Calculated properties

| compound | space group | functional | remark | mixing enthalpy with respect to C2/m SnZrS2Se2 and C2/m SnTiS2Se2 [meV/atom] |
|---|---|---|---|---|
| Sn2ZrTiS4Se4 | P-1, no. 2 | vdW-DF-C09 | doubtful: it includes the strain energy of another functional's geometry | 3.101 |